Relaxed structures from a DFT study of the reaction Ga-O-H* + ZnEt2 → Ga-O-ZnEt* + C2H6 (next cycle's ligand exchange; following O-H* + GaMe3 → O-GaMe2* + CH4 and then O-GaMe2* + H2O → O-GaMe(OH)* + CH4 and then O-GaMe(OH)* + H2O → O-Ga(OH)2* + CH4; the grafted Ga is bonded to one O and one OH of the surface) on α-cristobalite SiO2(101) with 4.9 single silanols per nm²

They can include metastable forms, forms that only their symmetry keeps from distorting, and reference structures, such as a clean host or a free molecule. Many lattices were held, and may come from another functional. Learned potentials proposed many of the starting structures, and made any amorphous part.

A slab (4 C, 1 Ga, 27 H, 66 O, 32 Si and 1 Zn atoms), relaxed in r2SCAN+rVV10 with the first 40 atoms held:
131
Lattice="12.8567 0 0 -2.0524 12.6918 0 0 0 27.5" pbc="T T F"
H 7.08 2.814 6
H 3.353 5.987 6
H -0.375 9.16 6
H 8.755 12.333 6
H 1.73 0.184 6.474
H 10.859 3.357 6.474
H 7.132 6.53 6.474
H 3.405 9.703 6.474
O 5.86 1.102 7.332
O 2.133 4.275 7.332
O 11.262 7.448 7.332
O 7.535 10.621 7.332
Si 6.589 2.542 7.355
Si 2.862 5.715 7.355
Si -0.866 8.888 7.355
Si 8.264 12.061 7.355
Si 2.254 0.294 7.843
O 9.266 0.518 7.774
Si 11.383 3.467 7.843
O 5.539 3.691 7.774
Si 7.656 6.64 7.843
O 1.812 6.864 7.774
Si 3.929 9.813 7.843
O 10.942 10.037 7.774
O 0 2.816 7.898
O 9.129 5.989 7.898
O 5.402 9.162 7.898
O 1.675 12.335 7.898
Si 5.232 0.017 8.345
O 2.383 1.84 8.29
Si 1.505 3.19 8.345
O 11.512 5.013 8.29
Si 10.634 6.363 8.345
O 7.785 8.186 8.29
Si 6.907 9.536 8.345
O 4.058 11.358 8.29
O 7.806 2.577 8.414
O 4.078 5.75 8.414
O 0.351 8.923 8.414
O 9.48 12.096 8.414
Si 1.644 8.065 8.845
Si 9.107 1.719 8.858
O 10.409 2.674 8.868
Si 5.376 4.895 8.861
O 6.684 5.845 8.866
O 2.956 9.011 8.87
Si 10.78 11.238 8.851
O -0.774 12.194 8.865
O 5.256 0.668 9.823
O 1.54 3.827 9.825
O 10.658 6.989 9.833
O 6.974 10.151 9.833
O 1.377 7.473 10.323
O 10.571 10.659 10.342
O 8.927 1.153 10.369
O 5.17 4.377 10.381
O 0.093 2.134 11.219
O 5.558 8.437 11.241
O 1.781 11.635 11.173
Si 4.577 0.376 11.257
Si 0.884 3.548 11.266
O 9.25 5.29 11.256
Si 10.016 6.72 11.285
Si 6.34 9.854 11.279
O 3.576 1.571 11.648
O -0.142 4.747 11.614
O 8.99 7.912 11.647
O 5.286 11.047 11.592
Si 1.921 7.666 11.829
Si 9.41 1.334 11.909
Si 5.638 4.536 11.928
O 3.392 7.013 11.941
Si 11.098 10.849 11.863
O -0.289 10.215 12.032
O 7.124 3.939 12.114
O 10.889 0.749 12.158
O 2.079 9.217 12.232
O 9.468 2.886 12.344
Si 4.887 7.463 12.349
Si 1.25 10.612 12.334
O -1.639 12.412 12.252
O 5.772 0.362 12.367
Si 12.451 1.102 12.376
O 2.035 3.561 12.395
Si 8.666 4.289 12.396
O 5.722 6.081 12.421
O 11.186 6.727 12.404
O 7.472 9.885 12.426
Si 5.045 12.208 12.673
O 8.368 0.486 12.838
Si 3.345 2.696 12.804
Si -0.348 5.871 12.759
O 0.92 6.882 12.839
Si 8.82 9.047 12.801
O 10.061 10.079 12.83
O 4.627 3.687 12.856
O 4.933 8.354 13.721
O 1.489 11.303 13.749
O -0.151 1.798 13.829
O 8.826 5 13.854
H 4.968 10.469 14.143
O 4.659 11.398 14.099
H 0.757 1.726 14.167
O 2.971 2.037 14.223
H 9.722 5.048 14.214
O -0.609 5.169 14.206
H -0.341 4.245 14.293
H 3.355 5.748 14.29
H 8.402 7.456 14.304
O 8.693 8.374 14.263
H 4.424 8.047 14.484
H -1.034 8.199 14.588
H 3.622 1.489 14.728
H -0.164 9.705 14.83
Ga 2.812 11.451 14.966
C 3.274 6.016 15.35
C -0.668 8.889 15.353
O 4.726 0.473 15.521
H 4.242 6.448 15.644
Zn 1.788 7.225 15.668
H 11.302 9.313 15.837
H 2.121 4.232 15.897
H 3.856 4.017 16.049
O 3.157 9.986 15.953
C 3.046 4.743 16.183
H 5.226 0.716 16.304
H 2.342 9.636 16.337
C 0.259 8.2 16.358
H -0.305 7.44 16.919
H 0.572 8.919 17.131
H 2.977 4.963 17.253

A slab (4 C, 1 Ga, 27 H, 66 O, 32 Si and 1 Zn atoms), relaxed in r2SCAN+rVV10 with the first 40 atoms held:
131
Lattice="12.8567 0 0 -2.0524 12.6918 0 0 0 27.5" pbc="T T F"
H 7.08 2.814 6
H 3.353 5.987 6
H -0.375 9.16 6
H 8.755 12.333 6
H 1.73 0.184 6.474
H 10.859 3.357 6.474
H 7.132 6.53 6.474
H 3.405 9.703 6.474
O 5.86 1.102 7.332
O 2.133 4.275 7.332
O 11.262 7.448 7.332
O 7.535 10.621 7.332
Si 6.589 2.542 7.355
Si 2.862 5.715 7.355
Si -0.866 8.888 7.355
Si 8.264 12.061 7.355
Si 2.254 0.294 7.843
O 9.266 0.518 7.774
Si 11.383 3.467 7.843
O 5.539 3.691 7.774
Si 7.656 6.64 7.843
O 1.812 6.864 7.774
Si 3.929 9.813 7.843
O 10.942 10.037 7.774
O 0 2.816 7.898
O 9.129 5.989 7.898
O 5.402 9.162 7.898
O 1.675 12.335 7.898
Si 5.232 0.017 8.345
O 2.383 1.84 8.29
Si 1.505 3.19 8.345
O 11.512 5.013 8.29
Si 10.634 6.363 8.345
O 7.785 8.186 8.29
Si 6.907 9.536 8.345
O 4.058 11.358 8.29
O 7.806 2.577 8.414
O 4.078 5.75 8.414
O 0.351 8.923 8.414
O 9.48 12.096 8.414
Si 9.109 1.72 8.853
O 10.408 2.678 8.867
Si 5.378 4.891 8.855
O 6.679 5.85 8.866
Si 1.651 8.065 8.85
O 2.955 9.02 8.866
Si 10.779 11.237 8.853
O -0.775 12.193 8.866
O 5.22 0.671 9.821
O 1.528 3.836 9.821
O 10.659 7.011 9.821
O 6.921 10.176 9.829
O 1.457 7.476 10.341
O 10.568 10.649 10.341
O 8.944 1.142 10.357
O 5.196 4.314 10.354
O 0.109 2.156 11.25
O 9.198 5.347 11.228
Si 4.552 0.428 11.271
Si 0.872 3.586 11.27
Si 9.987 6.762 11.26
O 5.481 8.518 11.266
Si 6.272 9.929 11.279
O 1.758 11.683 11.253
O -0.17 4.78 11.596
O 8.967 7.967 11.598
O 5.254 11.137 11.636
O 3.549 1.629 11.655
Si 9.444 1.369 11.884
Si 5.673 4.517 11.891
Si 1.936 7.688 11.872
Si 11.088 10.845 11.865
O 7.15 3.912 12.135
O 3.41 7.069 12.114
O -0.304 10.207 12.056
O 10.906 0.758 12.159
O -1.64 12.408 12.237
O 9.539 2.935 12.254
O 5.798 6.088 12.261
O 2.07 9.246 12.257
O 5.765 0.477 12.354
Si 12.467 1.107 12.39
O 2.031 3.639 12.393
Si 8.693 4.306 12.371
O 11.145 6.777 12.391
Si 4.95 7.453 12.374
O 7.434 9.958 12.404
Si 1.226 10.631 12.388
Si -0.391 5.909 12.738
Si 5.034 12.33 12.696
O 8.379 0.584 12.831
Si 3.334 2.764 12.809
O 4.631 3.741 12.848
O 0.891 6.892 12.819
Si 8.757 9.088 12.751
O 10.034 10.075 12.832
O 8.926 4.99 13.833
O 1.43 11.277 13.826
O -0.132 1.759 13.857
O 5.141 8.119 13.858
H 0.788 1.738 14.173
O 2.956 2.132 14.237
H 9.835 4.939 14.166
O -0.757 5.208 14.164
H 6.05 8.119 14.195
O 8.403 8.37 14.171
O 4.638 11.677 14.171
H 8.793 7.504 14.338
H -0.26 4.424 14.424
H 5.075 10.883 14.514
H 2.792 6.196 14.604
H 3.565 1.537 14.752
H 0.345 8.615 14.768
H -1.217 9.409 14.928
Ga 2.732 11.47 15.067
C -0.525 8.725 15.424
H -1.006 7.744 15.484
O 4.499 0.477 15.629
C 2.907 6.461 15.661
Zn 3.092 8.365 15.736
H 3.882 6.058 15.965
O 3.365 10.11 15.991
H 0.804 6.205 16.187
H 5.08 0.786 16.328
H 1.777 4.744 16.378
C 1.787 5.836 16.49
H 0.346 10.219 16.742
C -0.126 9.234 16.801
H 0.583 8.56 17.292
H -0.995 9.326 17.459
H 1.9 6.046 17.558

A slab (4 C, 1 Ga, 27 H, 66 O, 32 Si and 1 Zn atoms), relaxed in r2SCAN+rVV10 with the first 40 atoms held:
131
Lattice="12.8567 0 0 -2.0524 12.6918 0 0 0 27.5" pbc="T T F"
H 7.08 2.814 6
H 3.353 5.987 6
H -0.375 9.16 6
H 8.755 12.333 6
H 1.73 0.184 6.474
H 10.859 3.357 6.474
H 7.132 6.53 6.474
H 3.405 9.703 6.474
O 5.86 1.102 7.332
O 2.133 4.275 7.332
O 11.262 7.448 7.332
O 7.535 10.621 7.332
Si 6.589 2.542 7.355
Si 2.862 5.715 7.355
Si -0.866 8.888 7.355
Si 8.264 12.061 7.355
Si 2.254 0.294 7.843
O 9.266 0.518 7.774
Si 11.383 3.467 7.843
O 5.539 3.691 7.774
Si 7.656 6.64 7.843
O 1.812 6.864 7.774
Si 3.929 9.813 7.843
O 10.942 10.037 7.774
O 0 2.816 7.898
O 9.129 5.989 7.898
O 5.402 9.162 7.898
O 1.675 12.335 7.898
Si 5.232 0.017 8.345
O 2.383 1.84 8.29
Si 1.505 3.19 8.345
O 11.512 5.013 8.29
Si 10.634 6.363 8.345
O 7.785 8.186 8.29
Si 6.907 9.536 8.345
O 4.058 11.358 8.29
O 7.806 2.577 8.414
O 4.078 5.75 8.414
O 0.351 8.923 8.414
O 9.48 12.096 8.414
Si 1.645 8.065 8.842
Si 10.778 11.238 8.849
Si 9.107 1.719 8.856
O 10.409 2.674 8.867
Si 5.376 4.896 8.863
O 6.685 5.843 8.864
O 2.956 9.013 8.869
O -0.774 12.192 8.865
O 5.265 0.674 9.821
O 1.542 3.814 9.833
O 10.657 6.988 9.834
O 6.977 10.143 9.835
O 1.388 7.462 10.315
O 10.551 10.654 10.334
O 8.925 1.148 10.364
O 5.168 4.391 10.387
O 1.77 11.636 11.129
Si 4.58 0.367 11.249
O 0.091 2.127 11.229
O 5.576 8.406 11.242
Si 0.897 3.532 11.282
O 9.259 5.277 11.25
Si 10.016 6.711 11.285
Si 6.343 9.83 11.278
O -0.115 4.741 11.643
O 5.288 11.026 11.583
O 3.582 1.555 11.661
O 8.986 7.898 11.657
Si 1.927 7.675 11.819
Si 11.092 10.835 11.85
Si 9.413 1.326 11.901
Si 5.641 4.54 11.934
O 3.392 7.019 11.963
O -0.294 10.193 11.982
O 10.889 0.732 12.145
O 7.128 3.939 12.098
O 2.095 9.232 12.19
O -1.635 12.397 12.243
O 9.47 2.876 12.341
Si 1.238 10.609 12.283
O 5.768 0.327 12.367
Si 12.449 1.084 12.375
O 2.043 3.52 12.418
Si 8.669 4.28 12.391
O 11.183 6.711 12.407
Si 4.886 7.466 12.376
O 7.473 9.873 12.428
O 5.715 6.077 12.452
Si 5.053 12.19 12.66
O 8.37 0.475 12.826
Si 3.367 2.675 12.825
Si -0.336 5.884 12.764
O 0.911 6.918 12.83
Si 8.822 9.038 12.807
O 10.067 10.064 12.828
O 4.644 3.668 12.855
O 4.949 8.363 13.735
O 1.462 11.302 13.7
O -0.164 1.761 13.837
O 8.815 4.987 13.851
H 3.028 5.54 14.131
H 5.07 10.478 14.142
O 4.694 11.381 14.093
H 0.732 1.67 14.197
H 9.703 5.055 14.223
O -0.566 5.215 14.235
O 3.032 2.007 14.252
H -0.265 4.303 14.344
H 8.312 7.506 14.346
O 8.709 8.381 14.276
H 4.226 8.422 14.388
H -0.048 9.306 14.624
H 3.651 1.411 14.726
H -1.214 8.001 14.77
Ga 2.809 11.277 14.896
C 2.863 5.44 15.211
H 2.431 4.437 15.338
C -0.633 8.728 15.345
H 4.913 4.767 15.586
O 3.199 9.634 15.561
O 4.68 0.206 15.661
Zn 1.519 6.735 15.719
H -1.358 9.416 15.795
H 4.681 6.492 15.852
C 4.2 5.514 15.958
H 2.426 9.218 15.968
H 5.312 0.437 16.347
C 0.254 8.048 16.393
H 4.076 5.339 17.031
H 0.743 8.807 17.022
H -0.375 7.49 17.102

A slab (4 C, 1 Ga, 27 H, 66 O, 32 Si and 1 Zn atoms), relaxed in r2SCAN+rVV10 with the first 40 atoms held:
131
Lattice="12.8567 0 0 -2.0524 12.6918 0 0 0 27.5" pbc="T T F"
H 7.08 2.814 6
H 3.353 5.987 6
H -0.375 9.16 6
H 8.755 12.333 6
H 1.73 0.184 6.474
H 10.859 3.357 6.474
H 7.132 6.53 6.474
H 3.405 9.703 6.474
O 5.86 1.102 7.332
O 2.133 4.275 7.332
O 11.262 7.448 7.332
O 7.535 10.621 7.332
Si 6.589 2.542 7.355
Si 2.862 5.715 7.355
Si -0.866 8.888 7.355
Si 8.264 12.061 7.355
Si 2.254 0.294 7.843
O 9.266 0.518 7.774
Si 11.383 3.467 7.843
O 5.539 3.691 7.774
Si 7.656 6.64 7.843
O 1.812 6.864 7.774
Si 3.929 9.813 7.843
O 10.942 10.037 7.774
O 0 2.816 7.898
O 9.129 5.989 7.898
O 5.402 9.162 7.898
O 1.675 12.335 7.898
Si 5.232 0.017 8.345
O 2.383 1.84 8.29
Si 1.505 3.19 8.345
O 11.512 5.013 8.29
Si 10.634 6.363 8.345
O 7.785 8.186 8.29
Si 6.907 9.536 8.345
O 4.058 11.358 8.29
O 7.806 2.577 8.414
O 4.078 5.75 8.414
O 0.351 8.923 8.414
O 9.48 12.096 8.414
Si 1.646 8.064 8.844
Si 9.107 1.72 8.854
O 10.409 2.675 8.867
Si 5.377 4.895 8.862
O 6.684 5.845 8.864
O 2.955 9.014 8.869
Si 10.779 11.238 8.851
O -0.774 12.193 8.865
O 5.253 0.662 9.826
O 1.542 3.826 9.827
O 10.652 6.996 9.83
O 6.961 10.145 9.837
O 1.396 7.462 10.32
O 10.569 10.659 10.341
O 8.931 1.145 10.36
O 5.174 4.375 10.38
O 0.106 2.12 11.214
O 1.787 11.622 11.181
Si 4.578 0.365 11.261
Si 0.893 3.535 11.27
O 9.242 5.301 11.252
Si 10.012 6.727 11.284
O 5.562 8.423 11.258
Si 6.332 9.845 11.286
O -0.143 4.724 11.629
O 5.284 11.045 11.606
O 3.572 1.553 11.662
O 8.992 7.92 11.659
Si 1.931 7.651 11.829
Si 9.429 1.339 11.892
Si 5.649 4.528 11.925
Si -1.755 10.845 11.86
O 3.4 7.004 11.976
O -0.288 10.199 12.021
O 10.901 0.739 12.14
O 7.134 3.922 12.102
O 2.084 9.203 12.229
O 9.495 2.893 12.313
Si 1.249 10.592 12.332
O -1.621 12.407 12.25
O 5.774 0.361 12.37
Si 12.461 1.092 12.371
O 2.043 3.54 12.401
Si 8.674 4.285 12.387
O 5.737 6.071 12.423
O 11.189 6.724 12.394
Si 4.897 7.453 12.381
O 7.471 9.892 12.426
Si 5.061 12.226 12.667
O 8.382 0.504 12.824
Si 3.358 2.685 12.815
O 4.641 3.671 12.849
Si -0.353 5.865 12.755
O 0.926 6.86 12.826
Si 8.82 9.059 12.809
O 10.062 10.088 12.832
O -0.154 1.786 13.826
O 4.981 8.307 13.764
O 1.484 11.27 13.755
O 8.825 4.976 13.853
O 4.699 11.473 14.126
H 0.745 1.704 14.183
O 3.003 2.032 14.244
H 9.72 5.065 14.206
O -0.626 5.19 14.215
H -0.744 8.723 14.191
H -0.321 4.28 14.333
H 3.058 5.643 14.294
O 8.696 8.41 14.28
H 5.115 10.603 14.271
H 8.284 7.543 14.356
H 4.271 8.359 14.422
H 3.626 1.451 14.738
Ga 2.827 11.365 14.948
H 2.07 4.547 15.238
C 2.849 5.312 15.316
C -0.733 8.502 15.265
H 11.238 7.875 15.433
O 4.646 0.315 15.656
H 3.75 4.806 15.683
Zn 0.83 7.43 15.652
O 3.351 9.801 15.69
H 11.056 10.339 15.786
H -0.052 10.499 15.855
C -0.879 9.808 16.053
C 2.419 6.468 16.224
H 5.297 0.598 16.304
H 2.708 9.391 16.278
H 3.258 7.165 16.356
H -0.909 9.636 17.134
H 2.213 6.086 17.234

A slab (4 C, 1 Ga, 27 H, 66 O, 32 Si and 1 Zn atoms), relaxed in r2SCAN+rVV10 with the first 40 atoms held:
131
Lattice="12.8567 0 0 -2.0524 12.6918 0 0 0 27.5" pbc="T T F"
H 7.08 2.814 6
H 3.353 5.987 6
H -0.375 9.16 6
H 8.755 12.333 6
H 1.73 0.184 6.474
H 10.859 3.357 6.474
H 7.132 6.53 6.474
H 3.405 9.703 6.474
O 5.86 1.102 7.332
O 2.133 4.275 7.332
O 11.262 7.448 7.332
O 7.535 10.621 7.332
Si 6.589 2.542 7.355
Si 2.862 5.715 7.355
Si -0.866 8.888 7.355
Si 8.264 12.061 7.355
Si 2.254 0.294 7.843
O 9.266 0.518 7.774
Si 11.383 3.467 7.843
O 5.539 3.691 7.774
Si 7.656 6.64 7.843
O 1.812 6.864 7.774
Si 3.929 9.813 7.843
O 10.942 10.037 7.774
O 0 2.816 7.898
O 9.129 5.989 7.898
O 5.402 9.162 7.898
O 1.675 12.335 7.898
Si 5.232 0.017 8.345
O 2.383 1.84 8.29
Si 1.505 3.19 8.345
O 11.512 5.013 8.29
Si 10.634 6.363 8.345
O 7.785 8.186 8.29
Si 6.907 9.536 8.345
O 4.058 11.358 8.29
O 7.806 2.577 8.414
O 4.078 5.75 8.414
O 0.351 8.923 8.414
O 9.48 12.096 8.414
Si 9.101 1.719 8.849
Si 1.646 8.064 8.846
O 10.409 2.667 8.869
Si 5.381 4.898 8.858
O 6.685 5.849 8.863
O 2.955 9.014 8.868
Si 10.779 11.238 8.852
O -0.775 12.194 8.865
O 5.253 0.657 9.83
O 10.658 7.003 9.825
O 6.99 10.144 9.833
O 1.536 3.788 9.85
O 8.853 1.139 10.34
O 1.406 7.462 10.324
O 10.572 10.658 10.341
O 5.205 4.388 10.381
O 9.301 5.26 11.236
O 5.55 8.426 11.224
O 1.754 11.643 11.19
Si 4.585 0.364 11.267
O 0.078 2.145 11.288
Si 0.904 3.538 11.317
Si 10.025 6.711 11.276
Si 6.342 9.835 11.268
O 8.969 7.877 11.646
O 5.292 11.038 11.56
O 3.608 1.568 11.687
O -0.085 4.763 11.674
Si 1.935 7.667 11.836
Si 9.403 1.293 11.853
Si 5.695 4.563 11.919
Si 11.085 10.83 11.868
O 10.867 0.64 11.971
O 3.401 7.007 11.993
O -0.301 10.192 12.038
O 7.175 3.956 12.119
O 2.101 9.229 12.199
O 9.507 2.838 12.299
Si 1.235 10.596 12.333
O -1.656 12.389 12.284
O 5.778 0.325 12.379
Si 12.385 1.057 12.355
O 2.063 3.512 12.448
Si 8.733 4.257 12.383
O 5.764 6.106 12.42
O 11.195 6.745 12.387
Si 4.899 7.471 12.365
O 7.46 9.858 12.43
Si 5.065 12.184 12.654
O 8.381 0.468 12.825
Si 3.417 2.71 12.826
O 4.675 3.721 12.838
Si -0.341 5.91 12.789
O 0.926 6.917 12.849
Si 8.806 9.013 12.8
O 10.046 10.047 12.821
O 4.972 8.368 13.729
O 12.479 1.745 13.82
O 8.944 4.946 13.843
O 1.465 11.254 13.769
H 5.075 10.444 14.116
O 4.718 11.357 14.078
H 9.85 4.968 14.184
O -0.702 5.272 14.237
O 3.221 2.076 14.302
H 8.471 7.409 14.315
O 8.678 8.348 14.264
H 2.369 5.191 14.419
H 4.294 8.337 14.422
H -0.127 1.182 14.568
H 3.872 1.437 14.694
H -0.072 4.683 14.67
Ga 2.857 11.313 14.907
H -0.586 12.652 15.216
H 3.729 4.706 15.412
C 2.721 5.13 15.453
O 4.818 0.31 15.554
O 3.284 9.748 15.707
H 2.818 6.164 15.815
Zn 1.602 2.383 15.962
C 1.152 0.476 16.134
H 5.54 0.584 16.127
H 0.065 0.313 16.229
H 2.538 9.343 16.16
C 1.796 4.294 16.343
H 0.818 4.785 16.448
C -0.229 12.491 17.339
H 0.859 12.597 17.297
H 2.188 4.303 17.372
H -0.454 11.418 17.387
H 1.494 0.236 18.286

A slab (4 C, 1 Ga, 27 H, 66 O, 32 Si and 1 Zn atoms), relaxed in r2SCAN+rVV10 with the first 40 atoms held:
131
Lattice="12.8567 0 0 -2.0524 12.6918 0 0 0 27.5" pbc="T T F"
H 7.08 2.814 6
H 3.353 5.987 6
H -0.375 9.16 6
H 8.755 12.333 6
H 1.73 0.184 6.474
H 10.859 3.357 6.474
H 7.132 6.53 6.474
H 3.405 9.703 6.474
O 5.86 1.102 7.332
O 2.133 4.275 7.332
O 11.262 7.448 7.332
O 7.535 10.621 7.332
Si 6.589 2.542 7.355
Si 2.862 5.715 7.355
Si -0.866 8.888 7.355
Si 8.264 12.061 7.355
Si 2.254 0.294 7.843
O 9.266 0.518 7.774
Si 11.383 3.467 7.843
O 5.539 3.691 7.774
Si 7.656 6.64 7.843
O 1.812 6.864 7.774
Si 3.929 9.813 7.843
O 10.942 10.037 7.774
O 0 2.816 7.898
O 9.129 5.989 7.898
O 5.402 9.162 7.898
O 1.675 12.335 7.898
Si 5.232 0.017 8.345
O 2.383 1.84 8.29
Si 1.505 3.19 8.345
O 11.512 5.013 8.29
Si 10.634 6.363 8.345
O 7.785 8.186 8.29
Si 6.907 9.536 8.345
O 4.058 11.358 8.29
O 7.806 2.577 8.414
O 4.078 5.75 8.414
O 0.351 8.923 8.414
O 9.48 12.096 8.414
Si 1.645 8.063 8.847
Si 9.109 1.721 8.853
O 10.409 2.677 8.867
Si 5.377 4.893 8.855
O 6.68 5.849 8.867
O 2.954 9.014 8.868
Si 10.783 11.237 8.854
O -0.774 12.196 8.865
O 5.231 0.664 9.826
O 1.536 3.848 9.813
O 10.662 7.012 9.82
O 6.927 10.151 9.842
O 1.392 7.463 10.323
O 10.604 10.656 10.349
O 8.945 1.155 10.364
O 5.187 4.32 10.355
O 0.12 2.155 11.223
O 9.212 5.349 11.228
Si 4.566 0.41 11.273
Si 0.878 3.587 11.256
Si 10.003 6.764 11.266
O 5.473 8.52 11.302
Si 6.307 9.905 11.31
O 1.784 11.661 11.26
O -0.167 4.771 11.593
O 8.987 7.967 11.614
O 3.559 1.603 11.664
O 5.305 11.135 11.656
Si 1.926 7.644 11.837
Si 9.458 1.386 11.886
Si 5.67 4.513 11.89
Si -1.741 10.86 11.876
O 3.393 6.977 11.961
O 7.152 3.909 12.109
O -0.277 10.221 12.096
O 10.919 0.769 12.15
O 2.093 9.202 12.216
O -1.612 12.429 12.24
O 9.546 2.949 12.27
O 5.778 6.075 12.299
Si 4.894 7.427 12.349
O 5.773 0.44 12.368
Si 12.482 1.12 12.376
O 2.043 3.634 12.37
Si 8.689 4.316 12.366
O 11.167 6.768 12.388
O 7.468 9.921 12.429
Si 1.272 10.591 12.385
Si -0.38 5.891 12.746
Si 5.071 12.333 12.696
O 8.398 0.601 12.845
Si 3.335 2.757 12.798
O 4.643 3.716 12.848
O 0.905 6.875 12.832
Si 8.814 9.079 12.789
O 10.055 10.112 12.836
O -0.124 1.802 13.834
O 8.867 5.012 13.831
O 4.989 8.138 13.806
O 1.529 11.204 13.838
H 0.792 1.776 14.157
O 2.935 2.141 14.229
H 9.772 5.038 14.174
O -0.728 5.172 14.166
H 8.504 7.422 14.248
O 8.676 8.371 14.236
O 4.681 11.691 14.189
H -0.358 4.294 14.32
H 4.904 7.594 14.603
H 5.339 11.171 14.714
H 3.575 1.592 14.753
Ga 2.847 11.608 14.98
H 7.01 10.82 15.158
O 4.605 0.599 15.561
H 2.773 7.387 15.555
H 5.239 0.946 16.194
H 2.622 9.609 16.218
O 3.296 10.297 16.163
C 6.597 10.699 16.174
H 5.19 6.688 16.268
Zn 5.238 9.272 16.35
H 6.23 11.688 16.482
C 3.103 7.19 16.584
H 2.824 6.153 16.804
C 4.6 7.459 16.79
H 8.228 9.366 16.756
C 7.783 10.31 17.077
H 8.576 11.066 17.055
H 2.492 7.815 17.246
H 4.854 7.289 17.844
H 7.474 10.194 18.12

A slab (2 C, 1 Ga, 21 H, 66 O, 32 Si and 1 Zn atoms), relaxed in r2SCAN+rVV10 with the first 40 atoms held:
123
Lattice="12.8567 0 0 -2.0524 12.6918 0 0 0 27.5" pbc="T T F"
H 7.08 2.814 6
H 3.353 5.987 6
H -0.375 9.16 6
H 8.755 12.333 6
H 1.73 0.184 6.474
H 10.859 3.357 6.474
H 7.132 6.53 6.474
H 3.405 9.703 6.474
O 5.86 1.102 7.332
O 2.133 4.275 7.332
O 11.262 7.448 7.332
O 7.535 10.621 7.332
Si 6.589 2.542 7.355
Si 2.862 5.715 7.355
Si -0.866 8.888 7.355
Si 8.264 12.061 7.355
Si 2.254 0.294 7.843
O 9.266 0.518 7.774
Si 11.383 3.467 7.843
O 5.539 3.691 7.774
Si 7.656 6.64 7.843
O 1.812 6.864 7.774
Si 3.929 9.813 7.843
O 10.942 10.037 7.774
O 0 2.816 7.898
O 9.129 5.989 7.898
O 5.402 9.162 7.898
O 1.675 12.335 7.898
Si 5.232 0.017 8.345
O 2.383 1.84 8.29
Si 1.505 3.19 8.345
O 11.512 5.013 8.29
Si 10.634 6.363 8.345
O 7.785 8.186 8.29
Si 6.907 9.536 8.345
O 4.058 11.358 8.29
O 7.806 2.577 8.414
O 4.078 5.75 8.414
O 0.351 8.923 8.414
O 9.48 12.096 8.414
Si 1.649 8.065 8.85
Si 9.109 1.721 8.852
O 10.408 2.678 8.866
Si 5.378 4.891 8.855
O 6.679 5.85 8.866
O 2.956 9.018 8.867
Si 10.78 11.236 8.854
O -0.774 12.193 8.866
O 5.227 0.673 9.819
O 1.53 3.842 9.818
O 10.665 7.01 9.822
O 6.914 10.166 9.834
O 1.442 7.478 10.34
O 10.571 10.652 10.345
O 8.947 1.146 10.357
O 5.194 4.316 10.355
O 0.115 2.157 11.243
O 9.198 5.351 11.224
O 1.771 11.679 11.25
Si 4.557 0.427 11.266
Si 0.878 3.587 11.267
Si 9.993 6.762 11.261
O 5.489 8.515 11.306
Si 6.28 9.927 11.293
O 3.544 1.62 11.642
O -0.161 4.782 11.6
O 8.976 7.97 11.598
O 5.264 11.138 11.648
Si 9.451 1.378 11.882
Si 5.673 4.508 11.892
Si 1.93 7.69 11.867
Si 11.094 10.845 11.87
O 7.155 3.91 12.126
O 3.401 7.057 12.086
O -0.295 10.211 12.056
O 10.912 0.764 12.158
O -1.636 12.41 12.242
O 5.771 0.483 12.349
O 9.548 2.943 12.254
O 5.786 6.076 12.279
O 2.08 9.246 12.251
Si 12.474 1.111 12.387
O 2.04 3.638 12.384
Si 8.695 4.31 12.366
O 11.147 6.767 12.397
Si 4.933 7.439 12.389
O 7.45 9.965 12.408
Si 1.236 10.63 12.385
Si -0.383 5.907 12.745
Si 5.042 12.342 12.696
O 8.386 0.597 12.831
Si 3.335 2.751 12.8
O 4.643 3.711 12.844
O 0.886 6.908 12.829
Si 8.768 9.087 12.756
O 10.047 10.071 12.839
O -0.121 1.776 13.849
O 8.918 4.998 13.83
O 1.438 11.273 13.826
O 5.07 8.08 13.89
H 0.798 1.745 14.165
O 2.942 2.108 14.22
H 9.823 4.946 14.172
O -0.723 5.2 14.174
H 3.058 5.659 14.194
H 5.968 8.099 14.25
O 8.417 8.36 14.171
O 4.645 11.712 14.179
H 8.771 7.473 14.311
H -0.284 4.365 14.373
H 5.069 10.92 14.545
H 3.557 1.529 14.748
Ga 2.743 11.503 15.056
C 3.158 5.542 15.275
H 2.787 4.541 15.525
H 4.228 5.553 15.502
O 4.491 0.503 15.627
H 1.331 6.604 15.75
Zn 2.984 8.431 15.816
C 2.39 6.625 16.029
O 3.42 10.153 15.97
H 5.09 0.826 16.305
H 2.422 6.435 17.11
